bare Cu(111), reaction [C6H6N]* + Hf(MeCp)2Me2 → Me* + [C6H6N]Hf(MeCp)2Me (Hf(MeCp)2Me2 = dimethylbis(methylcyclopentadienyl)hafnium) at a full inhibitor layer of aniline (bound by aniline → C6H6N* + ½ H2; 5.4 per nm²), less one molecule per cell,, 1.48 nm² cell by r2SCAN+rVV10 (remark: a surface atom is drawn up, over an unknown barrier; an inhibitor lifts off the surface, over an unknown barrier; an unconfirmed saddle) => transition-state Bader charge of the reacting Cu atom 0.36 e, transition-state Bader charge of the reacting N atom -1.23 e, transition-state Bader charge of the reacting Hf atom 2.09 e, transition-state Bader charge of the reacting C atom -0.29 e